Simulation summary

With dielectric-dependent range-separated hybrid r2SCAN, we obtain for free-standing 2H-WS₂ ML with Ni at one W site and an H atom adsorbed beside it a favored charge state with the Fermi energy at the gap centre of 0.00 e, a most positive stable charge state of 1 e and a most negative stable charge state of -1 e.